- Y2PtAu (P4/mmm): TM formation energy -0.92 eV atom⁻¹
- Ti2MoGeSi5 (C2): optB88-vdW formation energy -0.32 eV atom⁻¹
- ordered BeZn1.5Cd0.5Se1.5S0.5Te (P1): HSE06 formation energy -0.74 eV atom⁻¹
- Sn5Si3 (Amm2): HSE06 formation energy 0.15 eV atom⁻¹
- In5AlP4As2 (P3m1): PBEsol formation energy -0.09 eV atom⁻¹
- CrB-type VB (Cmcm): LDA formation energy -0.90 eV atom⁻¹ [measured: formation enthalpy -138.49 kJ/mol (298 K)]
- BeH2 (I-42d): PBEsol formation energy -0.05 eV atom⁻¹ [measured: BeH2 (phase not stated): formation enthalpy -4.6 kcal/mol, or -0.0665 eV/atom (298.15 K)]
- ZrCuSi (P-6m2): r2SCAN formation energy -0.67 eV atom⁻¹
- Pt2Ga2Al (P-3m1): GAM formation energy -0.61 eV atom⁻¹
- BaCdOSe (P63mc): MACE-MPA-0 (machine-learned potential) formation energy -1.71 eV atom⁻¹
- Na4BaSb2 (R-3m): AM05 formation energy -0.62 eV atom⁻¹
- In2S2Se (I4_1md): PET-MAD-S 1.6 (machine-learned potential) formation energy -0.72 eV atom⁻¹
- LiSbS (P2_1/m): MACE-MPA-0 (machine-learned potential) formation energy -0.73 eV atom⁻¹
- MgRh5 (P-62m): HSE06 formation energy -0.14 eV atom⁻¹
- Mg2ZnSeTe2 (I-4m2): HSE06 formation energy -1.01 eV atom⁻¹
- GeP2 (Pa-3): optB88-vdW formation energy 0.08 eV atom⁻¹
- CsInSe2 (C2/c): PBEsol formation energy -0.90 eV atom⁻¹
- Cs4Bi3SbN4 (Cm): HSE06 (remark: doubtful: it relaxed to a cell whose proportions differ from the given one's by over 8%) formation energy -0.22 eV atom⁻¹
- BeCu2GeSe2S2 (C2): PET-OMAD-S (machine-learned potential) formation energy -0.45 eV atom⁻¹
- ordered Ta0.75Nb0.25Pd2 (C2/m): HSE06 formation energy -0.57 eV atom⁻¹
- ordered GeS0.5Te0.5Se (Cm): r2SCAN+D3(BJ) formation energy -0.22 eV atom⁻¹
- CdZn3S4 (Pmm2): r2SCAN formation energy -0.94 eV atom⁻¹
- KAu2 (Imma): HSE06 formation energy -0.16 eV atom⁻¹
- Ca2PbBr6 (C2/m): MS1 (remark: doubtful: it includes the strain energy of another functional's geometry) formation energy -1.80 eV atom⁻¹
- TiPdTe4 (P-3m1): OFR2 formation energy -0.54 eV atom⁻¹
- Cs2NaAlBr3F3 (Fmm2): vdW-DF-cx (remark: doubtful: it includes the strain energy of another functional's geometry) formation energy -2.46 eV atom⁻¹
- ordered Cd0.2Hg0.6Zn0.2Te (R3m): LDA formation energy -0.23 eV atom⁻¹
- ordered ZnS0.25Se0.5Te0.25 (Cmmm): HSE06 formation energy -0.46 eV atom⁻¹
- MgLu3O (Pm-3m): r2SCAN formation energy -1.23 eV atom⁻¹
- SrCaSSe (R3m): r2SCAN+D3(BJ)-ATM formation energy -2.45 eV atom⁻¹
- ordered In0.8Al0.2P (R3m): r2SCAN+SOC formation energy -0.43 eV atom⁻¹
- MgAgF4 (P21/c): r2SCAN formation energy -2.52 eV atom⁻¹